DFT results

According to r²SCAN molecular dynamics, the recoil ejection of F from the surface of H-passivated Si(111) (initially one H per top-layer Si) with HF added at a coverage of 2.6 nm⁻² (outermost F atom with 1 F-Si bond to the surface, recoil along the outward surface normal, 1.15 nm² cell, 0 K) (remark: not checked against measurements) has an outward E<sub>kin</sub> of F<sub>3</sub>Si after escape (estimate for 4.881 eV recoil) of 0.16 eV, an outward E<sub>kin</sub> of F<sub>3</sub>Si after escape (estimate for 5.061 eV recoil) of 0.26 eV, an outward E<sub>kin</sub> of F<sub>3</sub>Si after escape (estimate for 5.85 eV recoil) of 0.53 eV, an outward E<sub>kin</sub> of F<sub>3</sub>Si after escape (estimate for 9.109 eV recoil) of 1.13 eV and an outward E<sub>kin</sub> of F<sub>3</sub>Si after escape (estimate for 9.764 eV recoil) of 1.27 eV.